Simulation summary

gaseous In2(C7H10F6NO2)2(Me)4 (C7H10F6NO2 has SMILES COCCNCC([O-])(C(F)(F)F)C(F)(F)F), from the crystal structure (P21/c, Z = 2, primitive cell) | rev-vdW-DF2 | lowest harmonic wavenumber: 7 cm-1